Calculated properties

CH₃CH(CH₂)CH₃ ligand loss, Al(CH₃CH(CH₂)CH₃)Br₂* → AlBr₂* + CH₃CH(CH₂)CH₃*, on the Al/Sc-terminated (111) face of Al₃Sc was studied in rev-vdW-DF2 (remark: this method puts whole depositions too far uphill), where its ΔEr (each adsorbed species calculated separately) equals 0.39 eV.